First-principles data

At the r2SCAN+U level, monoclinic NiCu4Li3O8 [C2/m] shows a computed bandgap energy of 0.00 eV.
According to r2SCAN+U, trigonal CoSO4 [P3_121] has a computed bandgap energy of 4.00 eV.
According to DFT (r2SCAN), Nb2V3Ni [P63/mmc] has a computed bandgap energy of 0.00 eV.
At the hybrid DFT (HSE06) level, triclinic FeTlBr5 [P-1] shows a computed bandgap energy of 2.20 eV.
According to hybrid DFT (HSE06), monoclinic C8H16HgN6S2 [C2/c] has a computed bandgap energy of 4.78 eV.
According to hybrid DFT (HSE06), trigonal NpSrKBr6 [P-31c] has a computed bandgap energy of 3.80 eV.
At the r2SCAN+rVV10 level, orthorhombic PdRb2IBr3 [Amm2] shows a computed bandgap energy of 1.20 eV.
According to hybrid DFT (HSE06), Ra2PBr [R-3m] has a computed bandgap energy of 1.93 eV.
According to hybrid DFT (HSE06), orthorhombic Pt3SrO6 [Cmmm] has a computed bandgap energy of 0.95 eV.
According to hybrid DFT (HSE06), orthorhombic PdLiF3 [Immm] has a computed bandgap energy of 1.98 eV.
At the hybrid DFT (HSE06) level, triclinic C16H15Br3S2 [P-1] shows a computed bandgap energy of 3.41 eV.
According to GW (G0W0@r2SCAN), triclinic CaSb2F12 [P-1] has a computed bandgap energy of 10.12 eV.
At the hybrid DFT (HSE06) level, tetragonal Pb2Cs3F7 [I4/mmm] shows a computed bandgap energy of 4.22 eV.
According to hybrid DFT (HSE06), orthorhombic NiPO4 [Cmcm] has a computed bandgap energy of 0.00 eV.
At the hybrid DFT (HSE06) level, rhombohedral Sr2TlNaCl6 [R3] shows a computed bandgap energy of 5.31 eV.
According to DFT (r2SCAN), tetragonal AlCuZr4 [P4/mcc] has a computed bandgap energy of 0.00 eV.
At the hybrid DFT (HSE06) level, monoclinic URbCl4 [C2/c] shows a computed bandgap energy of 0.89 eV.
According to hybrid DFT (HSE06), CuAuF4 [I4/mcm] has a computed bandgap energy of 0.13 eV.
According to hybrid DFT (HSE06), tetragonal Hg2CeF8 [I-42m] has a computed bandgap energy of 3.67 eV.
According to hybrid DFT (HSE06), Sr2Co2O5 [Pm] has a computed bandgap energy of 0.00 eV.
According to hybrid DFT (HSE06), tetragonal Au4PdMg2 [I4/mmm] has a computed bandgap energy of 0.00 eV.
According to hybrid DFT (HSE06), C11H12O3 [P21] has a computed bandgap energy of 5.24 eV.
According to hybrid DFT (HSE06), orthorhombic MgCa11Sb9 [Iba2] has a computed bandgap energy of 0.00 eV.
At the hybrid DFT (HSE06) level, rhombohedral GaTe [R-3m] shows a computed bandgap energy of 0.80 eV. As measured, GaTe (C2/m) has a band gap of 1.66 eV (298 K).
At the hybrid DFT (HSE06) level, GeSb4S7 [P21/m] shows a computed bandgap energy of 1.63 eV.
According to DFT (r2SCAN), tetragonal Al3Ga4ZnBa2 [P-4m2] has a computed bandgap energy of 0.00 eV.
According to hybrid DFT (HSE06), rhombohedral In4ScLiS8 [R3m] has a computed bandgap energy of 1.85 eV.
At the hybrid DFT (HSE06) level, Li3MgNi3O8 [P1] shows a computed bandgap energy of 2.09 eV.
According to hybrid DFT (HSE06), FeTaO4 [Cmm2] has a computed bandgap energy of 3.38 eV.
According to hybrid DFT (HSE06), monoclinic KSbBr4 [C2/c] has a computed bandgap energy of 3.61 eV.
According to DFT (r2SCAN), cubic Pt3Y2La2 [I2_13] has a computed bandgap energy of 0.00 eV.
At the hybrid DFT (HSE06) level, CsKNi2Cl8 [R-3] shows a computed bandgap energy of 2.70 eV.